Simulation summary

rev-vdW-DF2 predicts that Y₂CN₂O₂ (P6₃/mmc) (+1.5% [0001] uniaxial strain) has a computed smallest direct gap of 3.833 eV.